DFT results

- HfMoPt4Si6 (space group Pm, no. 6), gallium at the silicon position (Ga_{Si}) (next to 2 Hf, 2 Mo and 2 Pt), sublattice concentration 1/12: r2SCAN meta-GGA energy of substitution 0.58 eV
- La2TaNbO8 (space group P2), Zr substituting for La (site 1 of 2), 1 in 4: r2SCAN+rVV10 (remark: doubtful: it includes the strain energy of another functional's geometry) energy of substitution 1.84 eV
- Pd7Sn (space group Fm-3m), As substituting for Sn, 1 in 4: DFT (PBEsol) energy of substitution 1.07 eV
- InGa7P6Sb2 (space group Pm, no. 6), tin at the antimony position (Sn_{Sb}) (next to 3 Ga and 1 In), sublattice concentration 1/4: r2SCAN meta-GGA (remark: doubtful) energy of substitution 0.86 eV